Simulation summary

Formula & Space group & Case & Functional & Remark & Result & expt. \\
\hline
Ru$_{2}$BiO$_{6}$ & P$\bar{3}$1m & +1% (0001) biaxial strain & DFT-r2SCAN & - & reflectivity at 589 nm 16.55 %; refractive index at a wavelength of 589 nm 2.172; optical extinction coefficient at a wavelength of 589 nm 0.590; refractive index at a wavelength of 193 nm 2.120; optical extinction coefficient at a wavelength of 193 nm 1.786 & - \\
Zr3Nb3Ge2Si & P-62m & - & SevenNet-0 (machine-learned potential) & - & formation energy -0.50 eV atom⁻¹ & - \\
ScPtCuSn & F$\bar{4}$3m & - & DFT-HSE06 & - & N(E) within ~0.2 eV of E$_{F}$ 0.217 states/eV per atom; mean Fermi speed 6.233 10⁵ m/s & - \\
FeCo$_{8}$ & I4/mmm & +1% strain applied along the [110] axis & DFT-r2SCAN & - & magnetic moment 1.91 μB per atom & - \\
Ga$_{2}$AlB$_{2}$As$_{5}$ & P1 & - & DFT-r2SCAN & - & volumetric mass density 4.956 g/cm^3; mean nearest-neighbour (NN) spacing 2.215 Å; lattice parameter along the a axis 6.478 Å; b-axis lattice constant 6.478 Å; cell length c 10.06 Å & - \\
Pb4SnS5 & R-3m & - & r²SCAN+rVV10 & doubtful: it includes the strain energy of another functional's geometry & formation energy -0.69 eV atom⁻¹ & - \\
HfZrTi2Si8 & Pm & +1.6% biaxial strain in the (100) plane & DFT-r2SCAN & - & largest Zr–ligand distance in the first coordination shell 2.906 Å; lattice strain Δd/d$_{0}$ of the (100) planes -0.904 % & - \\
LaLu$_{2}$TaO$_{7}$ & Cmcm & - & DFT-r2SCAN & - & volume per atom 13.4 Å³/atom & - \\
Ag2IrI6 & R-3 & - & rVV10 & - & single-crystal elastic constant C33 28.42 GPa; single-crystal elastic constant C44 6.77 GPa; polycrystalline Poisson's ratio ν (Hill average) 0.346 & - \\
calcium disulfide & Pa$\bar{3}$ & - & DFT-r2SCAN & doubtful: it includes the strain energy of another functional's geometry & relative total energy (Pna21 phase taken as zero) -12.02 meV per atom & - \\
WC-type ruthenium monoboride & - & 1.5 GPa & DFT-PBEsol & - & N(E) within ~0.2 eV of E$_{F}$ 0.267 states/eV per atom; mean Fermi speed 6.760 10⁵ m/s & - \\
HfTiO4 & P-421m & +1.6% biaxial strain in the (001) plane, other dimensions held & MS2 & - & calculated bandgap 2.59 eV & HfTiO4 (orthorhombic, Pbcn): optical gap 3.42 eV (film, annealed, indirect allowed transition, XPS Hf:Ti 0.38:0.62, optical absorption) \\
RhPdIn$_{2}$ & Fm$\bar{3}$m & - & DFT-HSE06 & - & volume per atom 16.9 Å³/atom & - \\
CaPdAl$_{2}$Ge & I4mm & - & SevenNet-0 (machine-learned potential) & - & single-crystal elastic constant C44 16.73 GPa; polycrystalline Poisson's ratio ν (Hill average) 0.397; longitudinal sound speed in the polycrystalline material 4.457 km/s; polycrystalline transverse sound velocity 1.841 km/s; elastic Debye temperature θ$_{D}$ 230.5 K & - \\
Co$_{2}$PtSiGe & Amm2 & 2 GPa & DFT-r2SCAN & - & magnetic moment 0.00 μB per atom & - \\
BaCuPS$_{4}$ & I$\bar{4}$ & +1.5% (001) biaxial strain & DFT-r2SCAN & - & E(ε) − E(0) 1.343 meV per atom; mean in-plane stress (negative in compression) 0.585 GPa & - \\